Calculated properties

r2SCAN+rVV10 gives Cs2SrHgCl6 (Fm-3m, No. 225) an E_hull of 31 meV/atom, an energy of cohesion of 3.29 eV atom⁻¹, a ρ of 3.93 g/cc and a DFT+SOC formation energy of -2.074 eV atom⁻¹.